At the r2SCAN+rVV10 level, Sr3MgCdSb2Te2 (R3m, no. 160) shows an E_f of -1.34 eV/atom.

At the r2SCANh level, Sr3Bi2Al2O3 (R32, no. 155) shows an E_f of -2.23 eV/atom.